DFT results

diamond cubic Si (Fd-3m), C on Si's site next to interstitial Fe, net spin 3 μB at charge +1 and 2 μB at charge 0, in a metastable form at charge +1
functional: HSE06 + one-dimensional multiphonon theory
remark: the pair isn't bound at some charges; other routes probably dominate; such values missed their lab check badly, and real capture can be far faster
direct multiphonon electron capture cross-section at room temperature, charge state +1: 1.9e-16 cm²
direct multiphonon electron capture cross-section at 150 K, charge state +1: 4e-17 cm²
direct multiphonon electron capture cross-section at 450 K, charge state +1: 5.7e-16 cm²
electron trapping coefficient at room temperature via direct multiphonon emission, trap charge state +1 prior to capture: 3.9e-09 cm³/s
activation energy of the electron capture cross-section near 300 K, charge state +1: 0.07 eV

4H-SiC (P63mc), vanadium (V, which isn't a vacancy) on Si's site next to interstitial H, on the quasi-cubic site of Si, net spin 1 μB at charge -1 and 2 μB at charge -2
functional: DD-r2SCAN + one-dimensional multiphonon theory with HSE06 coupling
remark: such values missed their lab check badly, and real capture can be far faster
direct multiphonon electron capture cross-section at room temperature, charge state -1: 5e-19 cm²

HfZrO4 (Pc), Al on Zr's site next to interstitial H, net spin 1 μB at charge -1 and 0 μB at charge -2, in a metastable form at charge -1
functional: HSE06 + one-dimensional multiphonon theory
remark: one charge is never the lowest (negative U); such values missed their lab check badly, and real capture can be far faster
direct multiphonon electron capture cross-section at room temperature, charge state -1: 5.2e-17 cm²
direct multiphonon electron capture cross-section at 150 K, charge state -1: 7.4e-18 cm²
direct multiphonon electron capture cross-section at 450 K, charge state -1: 1.3e-16 cm²
electron trapping coefficient at room temperature via direct multiphonon emission, trap charge state -1 prior to capture: 4.5e-10 cm³/s
activation energy of the electron capture cross-section near 300 K, charge state -1: 0.07 eV

anatase TiO2 (I41/amd), Fe on Ti's site, net spin 5 μB at charge -1 and 4 μB at charge -2
functional: DD-r2SCAN + one-dimensional multiphonon theory with HSE06 coupling
remark: from an extrapolated curve; such values missed their lab check badly, and real capture can be far faster
direct multiphonon electron capture cross-section at room temperature, charge state -1: 6.7e-16 cm²

hexagonal GaN, (Fe_Ga + H_i) complex, total spin moment of 5 μB in the +1 charge state and 4 μB in the 0 charge state, with a metastable structure in the +1 charge state
functional: HSE06 + one-dimensional multiphonon theory
remark: the carrier changes its orbital on the way; one vibration describes it poorly; from an extrapolated curve; other routes probably dominate; such values missed their lab check badly, and real capture can be far faster
direct multiphonon electron capture cross-section at room temperature, charge state +1: 9.5e-17 cm²
direct multiphonon electron capture cross-section at 150 K, charge state +1: 1.3e-16 cm²
direct multiphonon electron capture cross-section at 450 K, charge state +1: 1.1e-16 cm²
electron trapping coefficient at room temperature via direct multiphonon emission, trap charge state +1 prior to capture: 2.5e-09 cm³/s
activation energy of the electron capture cross-section near 300 K, charge state +1: 0.00 eV